DFT results

The (010) surface of Al2NP in Cm (8.7 Å film) was studied in TASK, where its electron affinity equals 3.44 eV. Within HSE06, a film with its surfaces parallel to the (010) planes of BiNa2Fr (about 8 Å thick (on the ordered crystal's own axes), with Li for the outermost Na) is found to have an electron affinity of 2.62 eV. A free-standing 2D crystal of SnHf2S5Se in Cm (2 layers) was studied in LDA (remark: doubtful), where its electron affinity equals 5.87 eV. Within PBEsol, the (100) face of BiMgCs in P4/nmm (12.5 Å film) is found to have an electron affinity of 2.79 eV. Within HSE12s, a free-standing 2D crystal of AsSe2 in C2/m (2 layers) is found to have an electron affinity of 4.10 eV. The (001) face of cadmium sulphide in P42/mnm (10.4 Å film) was studied in optB88-vdW, where its electron affinity equals 4.53 eV. In the lab, CdS (P63mc) shows an electron affinity of 4.5 eV. A free-standing 2D crystal of SnMgO2 in Pmm2 (2 layers) was studied in LDA (remark: doubtful), where its electron affinity equals 2.53 eV. Within HSE06, the (010) face of Ag2SiSe3 in P21/c (3.4 Å film) is found to have an electron affinity of 3.30 eV. A (010) film of BaMgF4 (about 7 Å thick) was studied in HSE06, where its electron affinity equals 1.10 eV. Within rVV10, a sheet of Ca2HgBr6 in C2/m (2 layers) is found to have an electron affinity of 5.30 eV. The (11-20) face of PbPdF6 in R-3m (7.3 Å film) was studied in HSE12s, where its electron affinity equals 6.55 eV. Within PBEsol, the (110) surface of BaPdTe in I41md (11.4 Å film) is found to have an electron affinity of 2.99 eV. The (110) face of La2OSe2 in Cmc21 (4.0 Å film) was studied in HSE06, where its electron affinity equals 2.35 eV. Within HSE06, the (110) face of iron tetraphosphide in C2221 (8.9 Å film) is found to have an electron affinity of 4.17 eV. The (010) face of CdSiPAs in Cc (12.2 Å film) was studied in HSE06, where its electron affinity equals 4.11 eV. Within r²SCAN, the (001) surface of ZnGeO3 in Pnma (7.5 Å film) is found to have an electron affinity of 5.30 eV.